HSE06 predicts that interstitial H near the interface of SiO2 on the polar faces of Al0.25Ga0.75N (2.6 Å into the Al0.25Ga0.75N from interface 2, the N face, (000-1), of Al0.25Ga0.75N against SiO2, bonded to 1 N at charge +1, bonded to 3 Al at charge -1) (remark: one site in one model; one charge is only metastable; the H stays a proton, with its electrons on the stack's own atoms; this method missed its lab check) has a vertical transition level relative to the valence band maximum of Al0.25Ga0.75N, q = 0 → +1 of 2.66 eV, an E_rel (q: 0 → +1, after the vertical transition) of 1.16 eV and a ΔQ (+1/0) of 2.9 amu^½ Å.